DFT results

According to r²SCAN+rVV10, BCl3 on θ = 0.5 ML O (threefold hollows, 2×1) on W(110) (coverage 0.88 per nm², reacted: split into BCl2 (on O) and Cl (on W), 1 B-Cl bond opened) (remark: not checked against measurements; other products may be lower) has a reactive adsorption energy E_ads vs. gas-phase adsorbate (more negative = stronger binding) of -1.80 eV. At the r²SCAN+rVV10 level, the etch step *ReF4 + *F → ReF5(g) (the Re is an adatom, and takes F from the terrace) on Re(0001) bearing 1.0 terrace F per nm² (periodic surface cell, 1.05 nm² in area) (remark: the open-shell product is less sure) shows a zero-point correction to the reaction energy to the separated products of -0.01 eV. According to PBE0-D3(BJ)//ωB97X-D3(BJ), the gas-phase dissociative ionization e⁻ + SiH3(OSiMe3) → SiH3⁺ + OSiMe3 + 2 e⁻ (remark: not checked against measurements) has a minimum energy thermochemically required for the reaction at 0 K of 13.46 eV. At the transition-state theory on r²SCAN+rVV10 level, the reaction O-H* + HfCp2Cl2 → O-Hf(C5H5)2Cl* + HCl (HfCp2Cl2 = dichlorobis(cyclopentadienyl)hafnium) at a full inhibitor layer of acetylacetone (enol) (bound by Hacac + OH* → C5H7O2* + H2O; 3.3 per nm²) on amorphous HfO2 with 6.7 OH/nm² (10 Pa gas pressure, 1.19 nm² cell) (remark: not checked against measurements; from a constrained structure, not a true saddle; one patch of a glass that a learned potential made; with estimated vibrations) shows a log10 of the prefactor of the reaction from the adsorbed state in s⁻¹ at 250 °C of 13.4 and a log10 of the rate constant from the adsorbed state in s⁻¹ at 250 °C of -19.9. According to transition-state theory on r²SCAN+rVV10, MoO2Cl2 adsorbed on TiC (100), bare (1.21 nm² of surface per supercell) (remark: not checked against measurements) has an activation energy for molecular desorption from the Arrhenius equation at 250 °C of 3.51 eV, a log10(A_des / s⁻¹) for molecular desorption at 250 °C of 19.5, a log10(k_des/s⁻¹) for molecular desorption at 150 °C of -22.4, a log10(k_des/s⁻¹) for molecular desorption at 250 °C of -14.4, a log10(k_des/s⁻¹) for molecular desorption at 350 °C of -9.0 and a log10(k_des/s⁻¹) for molecular desorption at 450 °C of -5.1. According to PBE0-D3(BJ), the gas-phase reaction TaF4(NEt2) → TaHF4 + EtN=CHMe has an absolute wavenumber of the transition state's imaginary normal mode of 348 cm⁻¹, a RTS(C-H) for bond breaking of 1.821 angstrom, a RTS(Ta-N) for bond breaking of 2.195 angstrom and a length of the incipient Ta-H bond at the first-order saddle point of 1.853 angstrom. According to r2SCAN, a Ga atom (bonded to 4 O; 3.17 Å from the defect) at interstitial H (charge -1; as H on metal; nearest metals Ga at 1.8 Å, In at 2.0 Å, Zn at 2.5 Å, In at 3.1 Å and Ga at 3.2 Å) in amorphous In-Ga-Zn-O (In:Ga:Zn = 2:1:1) (remark: not checked against measurements; a learned potential made the glass; usually not the lowest form at this charge; without the cell's charged background, about 0.2 eV higher per unit of positive charge; with the core hole its sign may differ) has a ΔEB(Ga 1s, initial state) with respect to the pristine-film Ga average of -0.08 eV and an initial-state Ga 1s core-level binding energy shift relative to the same atom in the defect-free structure of -0.04 eV. According to LDA, polar orthorhombic (Pca21) Hf0.5Zr0.5O2 with Ce on 12.5% of the cation sites ((001) film at 0% biaxial strain, one quasi-random Hf14Zr14Ce4O64 cell, single domain, axis 1 the long one and 3 along the polarization as counted from fluorite) (remark: not checked against measurements) has an elastic modulus C11 of 385 GPa, an elastic modulus C22 of 394 GPa, an elastic modulus C33 of 385 GPa, an elastic modulus C23 of 145 GPa, an elastic modulus C13 of 139 GPa and an elastic modulus C12 of 164 GPa. At the RPBE on rescaled r²SCAN geometries level, (111) cleavage with Re replacing Al atoms at the fracture plane in cubic aluminium (Fm-3m, no. 225) (Re coverage 3.63 atoms nm⁻² or 1 per 4 primitive 1×1 cells, no net cell charge, cleavage through a 2.30 Å interlayer gap) (remark: not checked against measurements) shows a relaxed W_sep (total for the two surfaces) of 1.862 J m⁻². According to RPBE on rescaled r²SCAN geometries, a single N atom inserted into amorphous Ta4N5 (averaged over cells, excluding ZPE) (remark: not checked against measurements; the glass itself settled at a site, which makes this unsure; a most stable site has a host atom moved to another place, and a lower one may have been missed; a learned potential made the glass) has an incorporation energy per atom at the most stable site (N2 gas reference) of -1.21 eV. At the RPBE-D3//r²SCAN+rVV10 level, NO adsorbed on H-terminated Si(111), with one H on each top Si atom (coverage 0.87 per nm², reacted: its N on 2 Si, inserted into a surface bond, and in the surface 1 Si-Si bond opened) (remark: not checked against measurements; other products may be lower) shows a reactive adsorption energy E_ads vs. gas-phase adsorbate (more negative = stronger binding) of -0.01 eV. According to r2SCAN, cubic iridium (Fm-3m, no. 225) (compression ∥ [100], all other σij = 0) has a d(Ir–Ir) of the most stretched bond at a compressive strain of 0% of 2.718 angstrom, a d(Ir–Ir) of the most stretched bond at a compressive strain of 0.8% of 2.724 angstrom, a d(Ir–Ir) of the most stretched bond at a compressive strain of 2% of 2.734 angstrom, a d(Ir–Ir) of the most stretched bond at a compressive strain of 4% of 2.752 angstrom, a d(Ir–Ir) of the most stretched bond at a compressive strain of 6% of 2.772 angstrom and a d(Ir–Ir) of the most stretched bond at a compressive strain of 8% of 2.795 angstrom. At the a collision-limit estimate on r²SCAN-D4//PBE0-D3(BJ) level, the gas-phase reaction CoCp(CO)(NMe3) → CoCp(CO) + NMe3 (remark: not checked against measurements; a ground state's spin is unsure; at the collision or kT/h limit) shows a log10 of the upper-bound first-order rate constant (s⁻¹) in the high-pressure limit at 400 °C of 13.1. At the rev-vdW-DF2//r²SCAN+rVV10 level, the removal of one surface atom as CuCl2(g) on initially clean Cu(111) after adsorption of 4.6 Cl atoms per nm² (periodic surface cell, 0.66 nm² in area) (remark: not checked against measurements; an upper bound) shows a removal energy at the easiest site found, with any ligands taken from the surface of 4.35 eV. At the PBEsol level, the band of the up-and-down vibration of H bonded to three Ru (one mode per cell) at the reacting site after the step N2H4 → NHNH2* + H* (N2H4 dissociates at a bond to H) on bare Ru(0001) (1.0 nm² cell) (remark: such values missed their lab check in r2SCAN+rVV10; the product may have lower forms) shows a vibrational frequency in the harmonic approximation of 1130 cm⁻¹. According to r²SCAN with HSE06 band edges, the La_Ge defect in zinc-blende Ge0.5Si0.5 (remark: not converged with the cell's size; a charge may not be stable; such peaks were too low in GaN; this method missed its lab check on levels) has a luminescence peak if a centre of charge 0 captures an electron radiatively of 0.47 eV. According to rev-vdW-DF2, an adlayer of Cp on Co(0001) (1.33 nm² cell) (remark: at best metastable in rev-vdW-DF2) has a Φ(θ = 3.8 nm⁻²) of 3.88 eV and an average Bader charge per adsorbate at a coverage of 3.8 nm⁻² of -0.54 e. At the HSE06 on r²SCAN geometries level, an O atom (bonded to 3 In and 1 Zn at 2.04 to 2.28 Å) in amorphous In-Ga-Zn oxide (In:Ga:Zn = 3:1:1) (defect-free, quenched sample 4) (remark: such values missed their lab check; a learned potential made the glass) shows a NQCC C_Q for ¹⁷O of 2.68 MHz. According to LC-ωPBE-D3(BJ)/SMD//B3LYP-D4 with no outer waters, the aqueous conversion of [Cu(CN)(H2O)4]⁺ (square pyramidal, doublet, ligand bound by 1 C) to [Cu(CN)(H2O)5]⁺ (octahedral, doublet, ligand bound by 1 C) (balanced by liquid water; ligand, in any protonation state: cyanide) (remark: not checked against measurements) has a standard Gibbs free energy change at 25 °C of 7.4 kJ/mol. According to HSE06 on r²SCAN geometries, an O atom (bonded to 1 In and 2 Ga at 1.83 to 2.16 Å) in amorphous In-Ga-Zn-O (In:Ga:Zn = 2:2:1) (pristine, quenched model 6) (remark: such values missed their lab check; a learned potential made the glass) has a NQCC C_Q for ¹⁷O of 3.83 MHz. At the r2SCAN level, a Ga atom (bonded to 4 O; 3.33 Å from the defect) at an O vacancy holding two H (charge +2; as one H on metal and a hydroxyl; the missing O was bonded to 1 In, 1 Ga and 1 Zn; nearest metals Ga at 1.8 Å, In at 2.1 Å, Zn at 2.6 Å, Ga at 3.1 Å and Zn at 3.8 Å) in amorphous InGaZnO4 of low density (4.75 g/cm³) (remark: such values missed their lab check; a learned potential made the glass) shows a ⁷¹Ga quadrupole coupling C_Q (eQV_zz/h) of -9.7 MHz and an electric field gradient asymmetry parameter of 0.87. At the PBE0-D3(BJ)//ωB97X-D3(BJ) level, the gas-phase dissociative ionization e⁻ + GeF4(PMe3) → GeF3(PMe3)⁺ (as loosely held pieces) + F + 2 e⁻ (remark: not checked against measurements) shows a minimum energy thermochemically required for the reaction at 0 K of 10.38 eV. According to r²SCAN on PBEsol geometries, random substitution of tungsten by silicon in tetragonal tungsten silicide (I4/mmm, no. 139) (37% of W sites, equivalent to 12.2 per 100 total lattice sites) (remark: the lattice partly rebuilt itself on relaxing) has an approximate W share of the projected DOS at the Fermi level of 54 % and an approximate Si share of the projected DOS at the Fermi level of 46 %. According to B2GP-PLYP-D3(BJ)//ωB97X-D3(BJ), the gas-phase dissociative electron attachment e⁻ + InBr2I → InBr2 + I⁻ (remark: not checked against measurements) has a minimum energy thermochemically required for the reaction at 0 K of -0.31 eV.